[rev-vdW-DF2] As in place of one N atom 2.1 Å below the TiN(100) surface (remark: this method missed its lab check on pure metals): substitution energy (As taken from gaseous AsH3 minus 3/2 H2, N returned to gaseous NH3 minus 3/2 H2) = 4.64 eV
[rev-vdW-DF2] Ir(111) slab with a single As-for-Ir substitution at 2.2 Å depth (remark: this method missed its lab check on pure metals): energy change on replacing one iridium atom with arsenic drawn from gaseous AsH3 less 3/2 H2, the removed atom going to solid iridium = 0.42 eV, segregation energy E_seg with respect to the same type of site at a depth of 4.4 Å (negative if this site is favoured) = -0.32 eV
[rev-vdW-DF2] I in place of one Si atom in the top plane of the Si-terminated C54-TiSi2(111) surface, axes a < b < c, I relaxes off the site (remark: this method missed its lab check on pure metals; the clean surface is partly reconstructed): I_Si defect formation energy with chemical potentials fixed by gas-phase HI minus ½ H2 for I and the elemental solid for Si = -1.64 eV, segregation energy E_seg with respect to the same type of site at a depth of 4.4 Å (negative if this site is favoured) = -4.04 eV
[RPBE on rescaled rev-vdW-DF2 geometries] substitutional C at the Al site 2.1 Å below the Al/Ni-terminated NiAl(110) surface, carbon relaxes away from the ideal site (remark: the same calculation in rev-vdW-DF2 missed its lab check on pure metals; metastable, as a structure with a displaced host atom lies lower): C-on-Al formation energy E_form (chemical potentials: gas-phase CH4 − 2 H2 for C, elemental solid for Al) = 4.97 eV
[r²SCAN+rVV10 on rescaled rev-vdW-DF2 geometries] I in place of one Si atom 2.5 Å below the Si-terminated tetragonal MoSi2(112) surface (remark: the same calculation in rev-vdW-DF2 missed its lab check on pure metals; metastable, as a structure with a displaced host atom lies lower): I_Si defect formation energy with chemical potentials fixed by gas-phase HI minus ½ H2 for I and the elemental solid for Si = 4.25 eV, segregation energy E_seg with respect to the same type of site at a depth of 4.4 Å (negative if this site is favoured) = 0.11 eV
[BEEF-vdW on rescaled rev-vdW-DF2 geometries] single I-for-Ir substitution 2.3 Å under the mixed Al–Ir termination of IrAl(110) (remark: the same calculation in rev-vdW-DF2 missed its lab check on pure metals): I_Ir defect formation energy with chemical potentials fixed by gas-phase HI minus ½ H2 for I and the elemental solid for Ir = 5.68 eV, segregation energy E_seg with respect to the same type of site at a depth of 4.4 Å (negative if this site is favoured) = -1.40 eV
[rev-vdW-DF2] Rh(110) slab with a single I-for-Rh substitution at 4.0 Å depth (remark: this method missed its lab check on pure metals): I_Rh defect formation energy with chemical potentials fixed by gas-phase HI minus ½ H2 for I and the elemental solid for Rh = 2.10 eV, segregation energy E_seg with respect to the same type of site at a depth of 5.2 Å (negative if this site is favoured) = -0.11 eV
[rev-vdW-DF2] Nb in place of one Si atom 0.3 Å below the Ni/Si-terminated NiSi(111) surface, axes b < a < c, Nb relaxes off the site (remark: this method missed its lab check on pure metals): substitution energy E_sub (Nb on the Si site, elemental solid reference states) = 1.08 eV, segregation energy E_seg with respect to the same type of site at a depth of 4.9 Å (negative if this site is favoured) = -0.59 eV
[rev-vdW-DF2] Al in place of one Mo atom 2.5 Å below the Mo(111) surface (remark: this method missed its lab check on pure metals): substitution energy E_sub (Al on the Mo site, elemental solid reference states) = -0.05 eV, segregation energy E_seg with respect to the same type of site at a depth of 5.2 Å (negative if this site is favoured) = 0.03 eV
[rev-vdW-DF2] Cl in place of one Co atom 0.2 Å below the Al/Co-terminated CoAl(110) surface, Cl relaxes off the site (remark: this method missed its lab check on pure metals): E_sub (Cl from HCl(g) − ½ H2(g), Co to FM bulk Co) = -1.07 eV, segregation energy E_seg with respect to the same type of site at a depth of 4.1 Å (negative if this site is favoured) = -5.85 eV
[r²SCAN+rVV10 on rescaled rev-vdW-DF2 geometries] substitutional Ge atom in the top layer of Ru(0001) (remark: the same calculation in rev-vdW-DF2 missed its lab check on pure metals): substitution energy E_sub (Ge on the Ru site, elemental solid reference states) = -1.62 eV, segregation energy E_seg with respect to the same type of site at a depth of 4.2 Å (negative if this site is favoured) = -1.85 eV
[BEEF-vdW on rescaled rev-vdW-DF2 geometries] Al in place of one Si atom 6.1 Å below the Si-terminated CoSi2(111) surface (remark: the same calculation in rev-vdW-DF2 missed its lab check on pure metals; the thin clean slab is slightly more stable with its upper planes slid): substitution energy E_sub (Al on the Si site, elemental solid reference states) = 0.10 eV
[r²SCAN+rVV10 on rescaled rev-vdW-DF2 geometries] Cu(111) slab with a single Mn-for-Cu substitution at 2.1 Å depth (remark: the same calculation in rev-vdW-DF2 missed its lab check on pure metals): E_sub (vs. free Mn atom and solid Cu) = -3.35 eV, segregation energy E_seg with respect to the same type of site at a depth of 4.1 Å (negative if this site is favoured) = 0.01 eV
[BEEF-vdW on rescaled rev-vdW-DF2 geometries] P in place of one Nb atom 2.2 Å below the Nb(110) surface (remark: the same calculation in rev-vdW-DF2 missed its lab check on pure metals): energy change on replacing one niobium atom with phosphorus drawn from gaseous PH3 less 3/2 H2, the removed atom going to solid niobium = -0.78 eV, segregation energy E_seg with respect to the same type of site at a depth of 4.6 Å (negative if this site is favoured) = 0.45 eV
[rev-vdW-DF2] substitutional Ta on one Al site 5.3 Å below the Al-terminated Al3Ta(110) surface (remark: this method missed its lab check on pure metals): substitution energy E_sub (Ta on the Al site, elemental solid reference states) = 1.41 eV
[r²SCAN+rVV10 on rescaled rev-vdW-DF2 geometries] substitutional Sn at the Al site 5.5 Å below the Al-terminated γ-TiAl(110) surface, planes indexed using the cell with four atoms (remark: the same calculation in rev-vdW-DF2 missed its lab check on pure metals; the slab may have a lower magnetic state): energy to substitute tin for aluminum, with solid α-tin and solid aluminum as reservoirs = 0.22 eV